Simulation summary

Q: What does optB88-vdW//r2SCAN+rVV10 give for the reaction OH* + BuSH → SBu* + H2O (BuSH = butanethiol) on amorphous Si2N2O slab bearing NH2 (1.7 nm⁻²), OH (3.4 nm⁻²) and NH (3.4 nm⁻²) (1.18 nm² supercell) (remark: not checked against measurements; its edge-sharing tetrahedra may be unusually reactive; one patch of a glass that a learned potential made; the slab has a lower form)?
A: The E(adsorbed products) − E(separated reactants) is -0.45 eV, the ΔE_r for non-interacting reactants going to non-interacting products is 0.19 eV and the reaction energy for desorption of the gaseous product is 0.64 eV.

Q: What does HSE06-D3(BJ)//r2SCAN+rVV10 give for the reaction Zr(hfac)3* + F* + Hhfac(g) → Zr(hfac)4* + HF(g) at the added Zr atom (originally bonded to 6 F) on β-ZrF4(100) with one added ZrF4 unit (1.54 nm² surface cell) (remark: not checked against measurements; a state may be metastable; crowded by its periodic images)?
A: The ligand-uptake reaction energy is 0.70 eV.

Q: What does r2SCAN give for C on Al's site in wurtzite AlN (space group P63mc) (charge +1)?
A: The shortest C–N interatomic distance is 1.57 angstrom, the spring constant for stretching between carbon and the closest nitrogen atom is 2.0 eV/Å², the d(C–N) for the 2nd–4th nearest N atoms is 1.59 angstrom and the bond-stretching force constant between carbon and each of its 2nd to 4th closest nitrogen atoms is 0.4 eV/Å².

Q: What does HSE06 give for S-decorated O vacancy near the interface of amorphous Al2O3 on amorphous InGaZnO4 (d_int = 1.2 Å (in a-Al2O3, from interface #1)) (remark: one site in one model; a metastable level; the glass itself may hold the carrier; this method missed its lab check)?
A: The E_t − E_v (+1/0), a-InGaZnO4 is 0.81 eV.

Task: estimate the r2SCAN result for B at the Σ5 (001) twist grain boundary in fcc Rh (most stable site, one solute atom per 0.72 nm²).
Answer: r_min(B–Rh) measured from the solute 2.07 angstrom, Q_Bader(B solute) 0.21 e and V_Voronoi of the B solute 9.4 Å^3

Q: What does RPBE give for HI on clean CoSi2(111) with a Si-Co-Si trilayer termination (coverage 0.91 per nm², reacted: split into I (on Co and Si) and H (on Co), 1 I-H bond opened) (remark: not checked against measurements; other products may be lower)?
A: The ΔE_ads, reactive, from the gas phase (exothermic < 0) is -1.35 eV.

Q: What does r2SCAN give for a Zn atom (neighbours O at 1.94, 1.99, 2.02 and 2.07 Å; H at 1.67 Å; nearest metal Ga at 2.91 Å; 1.67 Å from the defect) at interstitial H (charge 0; as H on metal; nearest metals Zn at 1.7 Å, Zn at 1.7 Å, Ga at 3.0 Å, Zn at 3.3 Å and In at 3.4 Å) in amorphous InGaZnO4 of low density (5.53 g/cm³) (remark: a learned potential made the glass; the structure isn't a minimum in HSE06; this form is never the stable one in HSE06)?
A: The l = 0 component of the spin population in the atom's PAW augmentation sphere is -0.001 electrons, the p component of the local spin magnetization in the PAW sphere is 0.010 electrons and the d-orbital spin population in the atom's PAW sphere is 0.078 electrons.

Task: estimate the rev-vdW-DF2 result for MoF6 adsorbed on F-precovered Mo(110) with 10.7 F atoms per nm² (surface cell area 1.12 nm²) (remark: the layer rearranges into a higher form than its reference, and a lower one may exist; the layer has a lower arrangement that the search missed).
Answer: Bader net charge Q_ads -1.11 e, ΔΦ_ads 0.70 eV and upper end of the adsorbate's harmonic vibrational spectrum 696 cm^-1

Task: estimate the ωB97M-V//r2SCAN+rVV10 result for the reaction N-H* + Hf(MeCp)2Me2 → N-Hf(MeCp)2Me* + CH4 (Hf(MeCp)2Me2 = dimethylbis(methylcyclopentadienyl)hafnium) on non-crystalline Si3N4 with 4.3 surface NH2 and 4.3 surface NH per square nanometer (2.33 nm² supercell) (remark: not checked against measurements; its edge-sharing tetrahedra may be unusually reactive; one patch of a glass that a learned potential made; the slab has a lower form).
Answer: E(adsorbed products) − E(separated reactants) -2.35 eV, ΔE_r for non-interacting reactants going to non-interacting products -2.13 eV and reaction energy for desorption of the gaseous product 0.22 eV

Q: What does LAK on r2SCAN geometries give for an In atom (neighbours O at 2.05, 2.13, 2.17, 2.17 and 2.33 Å; nearest metal Ga at 2.99 Å; 4.63 Å from the defect) at an O vacancy holding one H (charge 0; as H on metal; the missing O was bonded to 3 In and 1 Ga; nearest metals Ga at 1.8 Å, In at 2.4 Å, In at 2.5 Å, In at 2.6 Å and Ga at 3.4 Å) in amorphous mixed oxide of indium, gallium and zinc in the atomic proportions 2:1:2 (remark: a learned potential made the glass; it may ionize in a larger cell; this form is never the stable one in HSE06)?
A: The l = 0 component of the spin population in the atom's PAW augmentation sphere is 0.005 electrons, the p component of the local spin magnetization in the PAW sphere is 0.000 electrons and the d-orbital spin population in the atom's PAW sphere is 0.000 electrons.

Q: What does HSE06 on r2SCAN geometries give for an In atom (neighbours O at 2.06, 2.13, 2.18, 2.32 and 2.43 Å; nearest metal In at 3.18 Å; 6.34 Å from the defect) at an O vacancy (charge +1; the missing O was bonded to 1 In and 3 Zn; nearest metals Zn at 1.7 Å, In at 1.8 Å, Zn at 2.2 Å, Zn at 2.7 Å and In at 3.2 Å) in a-In-Zn-O (cation ratio In:Zn = 1:2) (remark: not checked against measurements; a learned potential made the glass; it may ionize in a larger cell; this method's Ga and In couplings were 30 to 70% too small in two measured radicals; the isotropic part lacks core polarization; this form is never the stable one in HSE06)?
A: The isotropic hyperfine interaction with the indium-115 nucleus is 55.1 MHz, the weakest principal hyperfine coupling to the indium-115 nucleus is 54.8 MHz, the intermediate-magnitude principal value of the ¹¹⁵In hyperfine tensor is 55.0 MHz and the principal value of A(¹¹⁵In) with the largest magnitude is 55.5 MHz.

Task: estimate the r2SCAN result for a Ga(Si)-V(Si) pair in diamond cubic Si (space group Fd-3m) (at the energy minimum of the migration path) (remark: this method missed its lab check).
Answer: lowest of the three principal elastic dipole components, charge -1, Fermi level pinned to the VBM (positive = lattice dilation) -8.8 eV, middle eigenvalue of the elastic dipole tensor, charge state -1, E_F at the valence band maximum (positive for lattice expansion) -2.8 eV and P_max(q = -1, E_F = E_VBM), largest eigenvalue of the elastic dipole tensor (positive = expansion) -2.8 eV

Q: What does r2SCAN give for tetragonal (P42/nmc) ZrO2 with Tb on 6.25% of the cation sites and compensating vacancies on 1.56% of the O sites (stress-free, one quasi-random Zr30Tb2O63 cell) (remark: not checked against measurements)?
A: The ⟨ε_∞⟩ is 5.02.

Task: estimate the PBEsol result for the band of the up-and-down vibration of H bonded to three Ru (2 modes per cell) at the reacting site after the step H2 → H* + H* (H2 dissociates at a bond to H) on bare Ru(0001) (1.0 nm² cell) (remark: not checked against measurements; the product may have lower forms).
Answer: out-of-plane IR intensity per cell 0.4 km/mol

Task: estimate the HSE06 result for V_O near the m-HfO2(001)/a-SiO2 interface (z = 4.8 Å into a-SiO2 (z = 0 at interface 1), bonding neighbors: 2 Si) (remark: one site in one model).
Answer: net spin moment, q = 0 0.00 μB and shortest Si–Si internuclear distance across the vacancy with defect charge q = 0 2.47 angstrom

Q: What does ωB97M-V//ωB97X-D3(BJ) give for gaseous PMe(NHtBu) (name: (tert-butylamido)(methyl)phosphorus) (remark: not checked against measurements)?
A: The adiabatic ionisation potential (AIP) is 6.08 eV.